Calculations on CaOs2O6 (space group P42/mnm) (temperature: 300, grain: 50) with Boltzmann equation in r2SCAN yield a mean width of the phonons, as a share of their frequency, at 300 K by the Boltzmann equation in r2SCAN of 0.92 % and a share of the lattice thermal conductivity that is tunnelling between modes at 300 K by the Boltzmann equation in r2SCAN of 1.24 %. With Boltzmann equation in r2SCAN+rVV10, we obtain for CuPd<sub>2</sub>O<sub>3</sub> (space group #66) (temperature: 300) a mean width of the phonons, as a share of their frequency, at 300 K by the Boltzmann equation in r2SCAN of 0.45 % and a share of the lattice thermal conductivity that is tunnelling between modes at 300 K by the Boltzmann equation in r2SCAN of 0.80 %. With Boltzmann equation in r2SCAN, we obtain for MnGe<sub>3</sub>O<sub>8</sub> (space group #71) (temperature: 300) a mean width of the phonons, as a share of their frequency, at 300 K by the Boltzmann equation in r2SCAN of 0.82 % and a share of the lattice thermal conductivity that is tunnelling between modes at 300 K by the Boltzmann equation in r2SCAN of 1.49 %. Calculations on gadolinium pyrosilicate (space group #227) (temperature: 300) with Boltzmann equation in r2SCAN yield a mean width of the phonons, as a share of their frequency, at 300 K by the Boltzmann equation in r2SCAN of 2.00 % and a share of the lattice thermal conductivity that is tunnelling between modes at 300 K by the Boltzmann equation in r2SCAN of 10.95 %. With Boltzmann equation in r2SCAN, we obtain for Ge(BO<sub>3</sub>)Cl (space group #198) (temperature: 300) a mean width of the phonons, as a share of their frequency, at 300 K by the Boltzmann equation in r2SCAN of 17.87 %. With Boltzmann equation in r2SCAN, we obtain for Tl2GaAlTe4 (space group I-42m) (temperature: 300) a mean width of the phonons, as a share of their frequency, at 300 K by the Boltzmann equation in r2SCAN of 21.65 %. Calculations on β-arsenic telluride (temperature: 300) with Boltzmann equation in r2SCAN+rVV10 yield a mean width of the phonons, as a share of their frequency, at 300 K by the Boltzmann equation in r2SCAN of 37.88 %. Calculations on AlCr(BO<sub>3</sub>)<sub>2</sub> (space group #12) (temperature: 300, grain: 20) with Boltzmann equation in r2SCAN yield a mean width of the phonons, as a share of their frequency, at 300 K by the Boltzmann equation in r2SCAN of 0.70 % and a share of the lattice thermal conductivity that is tunnelling between modes at 300 K by the Boltzmann equation in r2SCAN of 0.67 %. Calculations on Cs4HgGa2SiTe8 (space group Cc) (temperature: 300) with Boltzmann equation in r2SCAN yield a mean width of the phonons, as a share of their frequency, at 300 K by the Boltzmann equation in r2SCAN of 9.29 %. Calculations on MnGe<sub>7</sub>O<sub>16</sub> (space group #65) (temperature: 300) with Boltzmann equation in r2SCAN yield a mean width of the phonons, as a share of their frequency, at 300 K by the Boltzmann equation in r2SCAN of 0.86 %. With Boltzmann equation in r2SCAN, we obtain for CsIn(TeO<sub>3</sub>)Br<sub>2</sub> (space group #2) (temperature: 300) (remark: relaxed again to a volume 8% smaller than its try's) a mean width of the phonons, as a share of their frequency, at 300 K by the Boltzmann equation in r2SCAN of 8.38 %. With Boltzmann equation in r2SCAN, we obtain for MoBO3 (space group R-3c) (temperature: 300) a mean width of the phonons, as a share of their frequency, at 300 K by the Boltzmann equation in r2SCAN of 0.64 % and a share of the lattice thermal conductivity that is tunnelling between modes at 300 K by the Boltzmann equation in r2SCAN of 1.29 %.